Computed values

crystal & symmetry & system & experimental value & theory & remark & result \\
\hline
Ti$_2$Ru$_5$Al$_3$ (110) surface & P2/m, monoclinic & thickness t = 5.5 Å & - & r2SCAN & - & E$_{surf}$ 2.9 J m-2 \\
Hf$_5$CuZn$_4$ & P4/mmm, tetragonal & - & - & PBEsol & - & V/N 17 Å³ per atom \\
Ti$_6$Ga$_2$P & P$\bar{6}$2m, hexagonal & zirconium-on-titanium substitution ($\mathrm{Zr_{Ti}}$) (12-fold site), site fraction 1/18 & - & r2SCAN+rVV10 & doubtful: it includes the strain energy of another functional's geometry & substitution energy 0.5 eV \\
antifluorite rubidium oxide & Fm$\bar{3}$m, cubic & neutral interstitial hydrogen ($\mathrm{H_{i}}$), supercell size: 24 atoms & - & PBEsol & doubtful & total magnetization of the cell 0.111 μB; largest on-site spin moment 0.004 μB \\
RuRh$_4$ (10$\bar{1}$1) surface & R$\bar{3}$m, rhombohedral & thickness t = 4.6 Å & - & HSE06 & - & density of states within about 0.2 eV of the Fermi energy 1.073 states/eV per atom \\
Sc2Ir5P2 & P4/mmm & neutral Ir vacancy (14-fold site), 36-atom cell, from the pure elements & - & PBEsol & - & defect formation enthalpy ΔH$_f$ 2.0 eV \\
zinc molybdate (010) surface & P2$_1$/c, monoclinic & thickness t = 10.2 Å & - & r2SCAN & - & ionization potential 7.9 eV \\
WZn$_6$ & Fm$\bar{3}$m, cubic & chromium-on-tungsten substitution ($\mathrm{Cr_{W}}$), site fraction 1/4 & - & PBEsol+DMFT & - & largest paramagnetic-state d-shell local moment at long times 2.279 μB; maximum instantaneous local moment of a d shell 2.762 μB \\
CrB & - & (100) film, about 9 Å thick & - & OFR2 & - & density of states within about 0.2 eV of the Fermi energy 0.780 states/eV per atom \\
orthorhombic perovskite yttrium indium oxide (001) surface & - & thickness t = 10.9 Å & - & MACE-MPA-0 (machine-learned potential) & - & E$_{surf}$ 1.3 J m-2 \\
Sr$_2$Ti$_2$O$_5$ & P4/mmm, tetragonal & neutral missing strontium atom ($\mathrm{v_{Sr}}$) (8-fold site), 36 atoms per supercell, pure elements as reference & - & PET-MAD-S 1.6 (machine-learned potential) & - & defect formation enthalpy ΔH$_f$ 3.3 eV \\
Rb$_2$NaMnO$_4$ (010) surface & P2$_1$/m, monoclinic & thickness t = 5.9 Å & - & HSEsol & - & electron affinity (EA) 1.2 eV \\
Ti3Pd3Ge2Si & P-62m & - & - & HSE06 & - & density of states within about 0.2 eV of the Fermi energy 0.201 states/eV per atom \\
MgV2Cl6 & C2/m & sheet, 2 layers & - & r2SCAN & not the ground state & electron affinity (EA) 2.9 eV \\
MgScPd$_4$Ga$_2$ (10$\bar{1}$0) surface & R$\bar{3}$m, rhombohedral & thickness t = 3.8 Å & - & optPBE-vdW & - & work function Φ 3.9 eV \\
silver indium selenide & R$\bar{3}$m, rhombohedral & chlorine-on-selenium substitution ($\mathrm{Cl_{Se}}$), site fraction 1/26 & - & PBEsol & - & substitution energy -0.9 eV \\
Y2Au2SiGe & Cm & - & - & SCAN+rVV10 & - & calculated band gap E$_g$ 0.0 eV \\
Ta$_4$Rh (110) surface & I4/m, tetragonal & thickness t = 15.1 Å & - & HSE06 & - & calculated band gap E$_g$ 0.0 eV \\
ordered BeZn$_{0.75}$Cd$_{0.25}$S$_{0.5}$Te$_{1.5}$ & Fmm2, orthorhombic & - & - & HLE16 & - & harmonic mean of the directional hole effective masses 0.444 m_e \\
Au5In6Sb4 & P1 & neutral Au vacancy (site 5 of 5), 30-atom cell, from the pure elements & - & PET-OMat-S (machine-learned potential) & - & defect formation enthalpy ΔH$_f$ 1.0 eV \\
MgZnCdSe$_2$Te & Cmc2$_1$, orthorhombic & - & - & PBEsol & - & effective mass of electrons 0.11 m_e \\
La4Sn2O & I4/mmm & (100) surface, 7.2 Å film & - & LDA & - & work function Φ 3.0 eV \\
Sc$_2$CuGe$_2$ (010) surface & C2/m, monoclinic & thickness t = 8.1 Å & - & vdW-DF3-opt1 & doubtful: it includes the strain energy of another functional's geometry & E$_{surf}$ 1.8 J m-2 \\
zinc-blende indium phosphide & - & rhenium-on-indium substitution ($\mathrm{Re_{In}}$), site fraction 1/16 & undoped InP (F-43m): band gap 1.3 eV (300 K) & DD-RSH-CAM & - & calculated width of the largest electronic gap close to E$_F$ 0.959 eV; calculated highest occupied to lowest unoccupied eigenvalue gap 0.959 eV \\